DFT results

At the r2SCAN+rVV10 level, wurtzite-type Al₀.₆₇Sc₀.₃₃N with boron substituted on 8.33% of the cation sites (biaxially strained (-1%) (0001) film, single Al₂₈Sc₁₆B₄N₄₈ SQS, coherent polarization reversal through the layered hexagonal phase) (remark: this method missed its lab check; real films switch at far lower fields) shows a homogeneous-switching coercive field from the path's steepest slope, forward of 22.4 MV/cm and an E_c,int from the path's maximum slope, backward direction of 38.3 MV/cm.

At the transition-state theory on r2SCAN+rVV10 level, the reaction OH* + Hhfac → hfac* + H2O (Hhfac = hexafluoroacetylacetone (enol)) on amorphous HfO₂ with 6.7×10¹⁴ OH/cm² (in-plane cell area 1.19 nm², pressure of the gas 10 Pa) (remark: this method missed its lab check on sticking probabilities; one patch of a glass that a learned potential made; other bonds change too; with estimated vibrations) shows a log10 of the backward rate constant (s⁻¹) at 250 °C of 5.8.

According to r2SCAN+rVV10//rev-vdW-DF2, the reaction cyclo[C(C(C)(CH3))CHCC(CH2)CHCH]* + O* → cyclo[C(C(C)(CH3))CCC(CH2)CHCH]* + OH* on Ru(0001) (remark: not checked against measurements) has a reaction energy with each species adsorbed separately of 1.14 eV.

At the HSE06 level, Ge migration by the interstitial mechanism in zinc-blende GaAs (F-43m) (path: the lowest for long-range travel, charge +2) (remark: the same calculation in r2SCAN missed its lab check) shows a volume of migration, defined as +∂E_m/∂p of 9.1 Å3, a lowest slope of migration energy vs. tensile biaxial strain in the (001) plane among hop orientations of -53 meV/%, a dE_m/dε for in-plane biaxial strain, (001) plane (ε > 0 in tension, max. over orientations) of -34 meV/%, a lowest (signed) strain coefficient of the migration energy among orientations, under uniaxial tension along [110] of -70 meV/% and a (∂E_m/∂ε)_max over orientations, uniaxial stress along [110], tension positive of 18 meV/%.

According to PBE0-D3(BJ)//ωB97X-D3(BJ), the gas-phase dissociative electron attachment e⁻ + ScOF → ScF + O⁻ (remark: not checked against measurements) has a thermochemical threshold at 0 K of 5.26 eV.

According to PBE0-D3(BJ)//ωB97X-D3(BJ), the gas-phase dissociative ionization e⁻ + Ru(allyl)2(CO) → Ru(allyl)(CO)⁺ + allyl + 2 e⁻ (remark: not checked against measurements) has a thermochemical threshold at 0 K of 9.80 eV.

According to ωB97X-D3(BJ), the reactant complex of the gas-phase reaction HfCl4 + Si(NH2)(OSiH3)3 → Hf(NH2)Cl3 + SiCl(OSiH3)3 (singlet; second reactant: a molecular model of an amino group on oxide; surface modeled: silicon oxynitride) has a ΔS(298 K, 1 bar) relative to separated reactants of -229.2 J/(mol K), a Hf–O bond length (additional bond between the reactants) of 2.33 Å, a Mayer bond index of the additional Hf–O bond joining the two reactants of 0.27 and a total Hirshfeld charge of the reactant 1 fragment of -0.28 e.

According to r2SCAN with HSE06 band edges, the Moᵢ defect in sinoite (Si₂ON₂) (remark: a lower state may be missing; an unsure finite-size correction) has an E_ZPL (electron capture, initial charge +2) of 3.93 eV, a relaxation energy E_rel (electron capture, initial charge +2) of 1.54 eV, a mean phonon energy ħω for electron capture at q = +2 of 60 meV, a Huang–Rhys factor S (lower bound, electron capture, q = +2) of 25.6, a classical electron capture barrier ΔE_b (initial charge +2) of 0.93 eV and a spectral width of the emission at T = 300 K (e⁻ capture, initial q = +2) of 0.79 eV.

According to r²SCAN, Ni solutes at the coherent Σ3 (112) twin, tilt axis [11̄0], in bcc Mo (substitutional at Mo site, 1.37 solute atoms/nm²) has a nearest-neighbor Ni-Mo distance (shortest) of 2.65 Å, a net Bader charge of the Ni solute atom of -0.51 e and a grain boundary expansion relative to the clean boundary, measured along the boundary normal of -0.05 Å.

At the LDA level, an AbC BcA-stacked parallel SnSe₂-on-ZrSe₂ heterobilayer (atomic planes listed from the bottom, A/B/C for anions, layers strained to share one in-plane unit cell) (remark: not checked against measurements) shows a relative stacking energy (AbC AbC taken as zero) of 32.65 meV per unit cell, an interlayer separation measured between the facing planes of atoms of 2.943 Å, an electrostatic potential difference (vacuum above minus vacuum below) of -118.0 mV, a rigid-layer shear mode frequency of 11.2 1/cm and an interlayer breathing mode frequency in the rigid-layer approximation of 31.2 1/cm.

At the harmonic transition-state theory on r2SCAN+rVV10//rev-vdW-DF2 level, the reaction Rh(cyclo[CCH2CH2CHCHCH2CH2CH])(Cp)* → Rh(Cp)* + cyclo[CCH2CH2CHCHCH2CH2CH]* on Rh(211) (remark: the same calculation in rev-vdW-DF2 missed its lab check on barriers; the barrier may be far too high, as the path may not begin at the reactant's lowest pose; only an estimate, as no saddle converged; the slab's lower magnetic state isn't used) shows a 200 °C forward rate constant, log10(k/s⁻¹) of -1.2, a 300 °C forward rate constant, log10(k/s⁻¹) of 1.2, a 400 °C forward rate constant, log10(k/s⁻¹) of 2.9 and a log10 k_b (s⁻¹ per site, unit coverages) at 300 °C of -1.0.

At the r2SCAN + Landauer transport level, P at the Σ3(111)[11̄0] coherent twin boundary in fcc Cu (substitutional at Cu site, 3.01 solute atoms/nm²) (remark: this method missed its lab check on pure metals' clean boundaries; the solute hardly binds there; the solute's site lies off the boundary plane; may not be converged) shows a change in specific resistance relative to the clean grain boundary of 0.213 fΩ m², an AR of 0.238 fΩ m², an average electron reflection coefficient of 21.0 % and a G/A (Landauer) of 0.8810 ×10¹⁵ S/m².

According to PBEsol on r2SCAN geometries, the Ag_C defect in cubic TiC (Fm3̄m, No. 225) (Δμ_i ≤ 0 and vacancy E_f ≥ 0 as the only bounds on the rich limits, no limits from other compounds) (remark: not checked against measurements) has a solution energy of Ag under Ti-rich conditions, relative to bulk Ag of 4.43 eV and a solution energy of Ag under C-rich conditions, relative to bulk Ag of 5.09 eV.

At the HSE06 (relaxed in HSE06) level, Cl on O's site in amorphous InGaZnO4 of low density (4.75 g/cm³) (at an O site originally bonded to Ga at 1.83 Å, Zn at 2.00 Å, In at 2.06 Å) (remark: a learned potential made the glass; not checked against measurements; one site in one model) shows an O-vacancy filling reaction energy vs. ½Cl₂ (q_empty = 0, q_filled = +1, E_F at CBM, favorable below zero) of -1.96 eV and an O-vacancy filling reaction energy vs. ½Cl₂ (q_empty = +2, q_filled = +1, E_F at CBM, favorable below zero) of -2.82 eV.

According to HSE06 on r2SCAN geometries, shear displacement of 1/2[11̄0] across the (111) slip plane in cubic AlAs (F4̄3m, No. 216) (on the shuffle plane, slip plane stretched equibiaxially by 2%) (remark: not checked against measurements) has an unstable stacking fault energy γ_usf with relaxation only normal to the slip plane of 1301 mJ/m².

According to transition-state theory on HSE06-D3(BJ)//r2SCAN+rVV10, the reaction Ge2H6(g) → GeH3* + GeH3* (dissociative adsorption) at neighbouring atoms of two dimers in one row (bare Si and bare Si) on otherwise H-covered Si(001)-2×1 (2.36 nm² cell) (remark: r2SCAN+rVV10 missed its lab check on barriers; a lower path may exist) has a log10 of the rate constant in s⁻¹ from the adsorbed state at 800 °C of 9.3 and a log10 of the rate constant in s⁻¹ from the adsorbed state at 1000 °C of 9.7.

According to r²SCAN, an extra Co atom in amorphous Al2O3 (charge +2, mean over cells' lowest sites) (remark: a learned potential made the glass) has a q_Bader(Co) of 1.32 e and a M_tot of 3 μ_B.

According to r2SCAN+rVV10, polar orthorhombic ZrO₂ (space group 29) with cation-site Ga at 6.25% and compensating O vacancies on 1.56% of the O sublattice ((001) film with ε_xx = ε_yy = -3% in the film plane, one quasirandom Zr₃₀Ga₂O₆₃ supercell, monodomain, index 1 for the long axis, index 3 for the polarization direction relative to fluorite) (remark: not checked against measurements; functionals disagree widely) has an e33 of -0.07 C m⁻².

At the PBEsol level, the jump of one solute Zr atom into a neighboring Ta vacancy in Ta (Im-3m) (2.86 Å jump with fractional vector 0.5, 0.5, 0.5) (remark: not checked against measurements) shows a forward hop barrier of 0.39 eV.

According to r²SCAN, an O atom (bonded to 4 In; 3.04 Å from the defect) at an O vacancy holding one H (charge +1; as H on metal; the missing O was bonded to 4 In; nearest metals In at 2.1 Å, In at 2.2 Å, In at 2.6 Å, In at 3.0 Å and In at 3.5 Å) in amorphous ternary oxide containing indium and zinc in a mole ratio of 2 to 1 (remark: not checked against measurements; a learned potential made the glass; without the cell's charged background, about 0.2 eV higher per unit of positive charge; with the core hole its sign may differ) has an initial-state chemical shift of the O 1s binding energy from its mean in the defect-free film of 0.08 eV and an initial-state ΔBE(O 1s) vs. the same atom without the defect of 0.01 eV.

At the r²SCAN level, polar orthorhombic (Pca21) HfO2 with Sr on 3.12% of the cation sites and compensating vacancies on 1.56% of the O sites ((111) film at +3% biaxial strain, one quasi-random Hf31SrO63 cell, lowest unconstrained path found for polarization reversal in 32 formula units) (remark: not checked against measurements; the path passes a structure below both polar states) shows an activation barrier for ferroelectric switching of 19.0 meV per formula unit.

At the scalar-relativistic r2SCAN level, an isolated pair of neutral Ar and Cd atoms (lowest electronic state found, relative to the separate atoms) (remark: not checked against measurements) shows an interatomic potential at 1.3 Å of 41.97 eV, an interatomic potential at 1.4 Å of 29.09 eV, an interatomic potential at 1.5 Å of 20.24 eV, an interatomic potential at 1.6 Å of 14.15 eV, an interatomic potential at 1.8 Å of 7.085 eV and an interatomic potential at 2 Å of 3.677 eV.

According to r2SCAN+rVV10, the etch step (*Ge)2(*GeCl)GeCl + H2O(g) + H2O(g) → (*Ge)2(*GeCl)Ge(OH) + HCl(g) + H2O(g) (H2O replacing Cl, with a second H2O as the proton's relay) on Ge(100)-(2×1), with one Cl on each dimer atom (1.28 nm² cell) (remark: the saddle may be that of another motion) has a barrier ZPE correction (referenced to the adsorbed initial state) of -0.06 eV and a zero-point correction to the barrier measured from the separated reactants of 0.09 eV.

At the one-shot HSE06 on r2SCAN+rVV10 orbitals and geometries level, the 3-cation-layer rutile (P42/mnm) TiO₂(001) slab in vacuum (clean slab with symmetry constraints) (remark: not checked against measurements; one-shot gaps come out too wide in this compound; keeps its phase only while its symmetry is held; the k-mesh can miss a band edge) shows a depth of the conduction band minimum below the vacuum level, averaged over both faces of 2.94 eV and a theoretical band gap (counting any surface states) of 3.4 eV.